Simulation summary

formula, symmetry, case, functional, result
Fe7Ga3, C2/m, -, LDA, density of states within about 0.2 eV of the Fermi level 0.543 states/eV per atom; spin polarisation near the Fermi level -42.74 %; largest spin moment on one atom 2.423 μB
IrTi3, "Immm, no. 71", "(0 1 0) facet, 8.8 Å thick film", GGA-PBEsol, density of states within about 0.2 eV of the Fermi level 1.341 states/eV per atom